formula & symmetry & system & method & remark & result \\
\hline
Li-Ga compound Li3Ga2 & R-3m & - & DFT-PBEsol & - & mean density of states in a window of roughly ±0.4 eV centred on EF 0.179 states/eV per atom \\
Heusler TiRu2Al & - & - & DFT-r2SCAN & doubtful & mean density of states in a window of roughly ±0.4 eV centred on EF 0.711 states/eV per atom \\
TiMoS3Se & P3m1 & - & PBE+D3(BJ) & doubtful & mean density of states in a window of roughly ±0.4 eV centred on EF 0.291 states/eV per atom \\
gold indium oxide (AuInO2) & R-3m & nitrogen on the oxygen site (N_O), x_N = 12.5% & DFT-PBEsol & - & mean density of states in a window of roughly ±0.4 eV centred on EF 0.351 states/eV per atom \\
Fe4AsP & P4mm & zinc on the arsenic site (Zn_As), x_Zn = 25% & DFT-PBE & not the ground state & mean density of states in a window of roughly ±0.4 eV centred on EF 0.962 states/eV per atom; spin polarization ratio near the Fermi energy -59.12 %; net magnetic moment of the simulation cell (spin only) 26.25 μB; largest single-site spin moment (m_max) 2.166 μB \\
TaNbCN & P3m1 & phosphorus on the carbon site (P_C), x_P = 25% & DFT (LDA) & - & mean density of states in a window of roughly ±0.4 eV centred on EF 0.390 states/eV per atom \\
CoNiAl2 & Fm-3m & Fe substituting for Co, 1 in 8 & DFT-PBE & - & mean density of states in a window of roughly ±0.4 eV centred on EF 0.521 states/eV per atom; spin polarization ratio near the Fermi energy -4.97 %; net magnetic moment of the simulation cell (spin only) 6.776 μB; largest single-site spin moment (m_max) 0.833 μB \\
hafnium titanium vanadium oxide (HfTiV2O8) & Pm & - & DFT-r2SCAN & - & mean density of states in a window of roughly ±0.4 eV centred on EF 0.124 states/eV per atom; spin polarization ratio near the Fermi energy 99.41 %; largest single-site spin moment (m_max) 1.070 μB \\
Zr-Ir compound Zr2Ir & I4/mcm & neutral zirconium antisite on the iridium site (Zr_Ir), supercell size: 24 atoms & DFT (LDA) & - & mean density of states in a window of roughly ±0.4 eV centred on EF 1.149 states/eV per atom \\
niobium tungsten silicide (Nb3WSi8) & Immm & neutral niobium vacancy (V_Nb) (site 1 of 2), supercell size: 36 atoms & RPBE & - & mean density of states in a window of roughly ±0.4 eV centred on EF 0.375 states/eV per atom \\
W4Se3Te5 & Pm & - & PBE+D3(BJ) & - & mean density of states in a window of roughly ±0.4 eV centred on EF 0.268 states/eV per atom \\
Sn4S5Te3 & R3m & - & DFT-PBEsol & - & mean density of states in a window of roughly ±0.4 eV centred on EF 0.259 states/eV per atom \\
PbGeSi & Cm & - & DFT (LDA) & - & mean density of states in a window of roughly ±0.4 eV centred on EF 0.131 states/eV per atom \\
La2Sb & I4/mmm & Sn substituting for Sb, 1 in 10 & DFT (LDA) & - & mean density of states in a window of roughly ±0.4 eV centred on EF 1.154 states/eV per atom \\
CsCl-type LiHg & Pm-3m & zirconium on the lithium site (Zr_Li), on 1 of 16 sublattice sites & DFT-r2SCAN & - & mean density of states in a window of roughly ±0.4 eV centred on EF 0.373 states/eV per atom \\
Ca-Mg-Ni compound CaMgNi4 & F-43m & - & DFT (LDA) & - & mean density of states in a window of roughly ±0.4 eV centred on EF 0.909 states/eV per atom \\
BAlIn2Sb2As2 & Amm2 & - & DFT-r2SCAN & - & mean density of states in a window of roughly ±0.4 eV centred on EF 0.073 states/eV per atom; ΔE_mix vs. Amm2 BAl3Sb2As2 and Amm2 BIn3Sb2As2 -1.445 meV per atom \\
AlCdZr2Ni4In2 & Amm2 & - & DFT-PBEsol & doubtful: the average over energy may be far from the value at the Fermi level itself, and can even change the other way & mean density of states in a window of roughly ±0.4 eV centred on EF 0.600 states/eV per atom \\
Ge6SiC & P3m1 & tin on the germanium site (Sn_Ge) (site 5 of 6), on 1 of 24 sublattice sites & DFT-PBE & - & mean density of states in a window of roughly ±0.4 eV centred on EF 0.118 states/eV per atom \\
niobium tungsten selenide (NbW3Se8) & P-6m2 & sulfur on the selenium site (S_Se) (site 2 of 4), on 1 of 24 sublattice sites & DFT-r2SCAN & - & mean density of states in a window of roughly ±0.4 eV centred on EF 0.227 states/eV per atom \\
PdNiTe2Se2 & P2/m & indium on the palladium site (In_Pd), on 1 of 4 sublattice sites & DFT-PBEsol & - & mean density of states in a window of roughly ±0.4 eV centred on EF 0.523 states/eV per atom \\
TiNbCN & P-1 & neutral nitrogen vacancy (V_N) (next to 2 Nb and 4 Ti), supercell size: 32 atoms & DFT-PBEsol & - & mean density of states in a window of roughly ±0.4 eV centred on EF 0.364 states/eV per atom \\
Li-Mg-Ag compound LiMg3Ag4 & Im-3m & - & DFT-PBE & - & mean density of states in a window of roughly ±0.4 eV centred on EF 0.325 states/eV per atom; frequency of the highest optical mode at Γ in the computed cell 290.2 cm^-1 \\
molybdenum vanadium telluride (MoVTe4) & P-6m2 & - & DFT (LDA) & - & mean density of states in a window of roughly ±0.4 eV centred on EF 0.386 states/eV per atom; spin polarization ratio near the Fermi energy -16.16 %; largest single-site spin moment (m_max) 0.809 μB \\
hafnium vanadium nitride (HfVN2) & P-6m2 & - & AM05 & - & mean density of states in a window of roughly ±0.4 eV centred on EF 0.622 states/eV per atom \\
WGeSi & I4mm & - & revPBE & - & mean density of states in a window of roughly ±0.4 eV centred on EF 0.191 states/eV per atom \\
GeSi3C3Sn & P3m1 & Al substituting for Si (next to 3 C), 1 in 12 & DFT-PBE & doubtful & mean density of states in a window of roughly ±0.4 eV centred on EF 0.100 states/eV per atom \\
TaNbP2 & Imm2 & neutral Nb-on-Ta antisite, 32-atom cell & optB88-vdW & - & mean density of states in a window of roughly ±0.4 eV centred on EF 0.342 states/eV per atom \\
Nb-Ru-Al compound NbRu2Al & P4/mmm & neutral ruthenium vacancy (V_Ru), supercell size: 32 atoms & DFT (LDA) & - & mean density of states in a window of roughly ±0.4 eV centred on EF 0.379 states/eV per atom \\
yttrium tetraboride & P4/mbm & selenium on the boron site (Se_B) (site 2 of 3), on 1 of 32 sublattice sites & DFT-r2SCAN & - & mean density of states in a window of roughly ±0.4 eV centred on EF 0.129 states/eV per atom \\
In2GaAs2Sb & P3m1 & - & DFT (LDA) & - & mean density of states in a window of roughly ±0.4 eV centred on EF 0.085 states/eV per atom \\
hafnium tantalum zirconium silicide (HfTa2ZrSi4) & Pmm2 & niobium on the tantalum site (Nb_Ta) (site 1 of 2), biaxial ε∥ = +2% in (001) ∥ {10-10}_hex of the parent lattice, 12.5% Nb-doped & DFT-PBEsol & - & mean density of states in a window of roughly ±0.4 eV centred on EF 0.462 states/eV per atom \\